Computed values

Ir2AuZn3 (Cmmm), neutral zinc on the iridium site, relative to the pure elements, supercell of 24 atoms by r²SCAN+SOC (remark: doubtful: it includes the strain energy of another functional's geometry) → E_form 0.46 eV
Li2MgSnSe4 (Pc) by r²SCAN → atomic volume 25.8 Å³ per atom